{"formula": "free-standing ZrO2 slab (parent phase: monoclinic P21/c, orientation: (-111), cation layers: 5)", "case": "4 HF adsorbed on each surface per 44 Å² cell", "xc": "r2SCAN+rVV10", "remark": "not checked against measurements", "tensile (+) or compressive (−) surface stress along the cell's 6.76 Å axis [N/m]": -0.36, "in-plane surface stress normal to the 6.76 Å lattice vector (positive = tensile) [N/m]": -0.57, "magnitude of the surface stress fxy (x along the 6.76 Å cell edge) [N/m]": 0.22}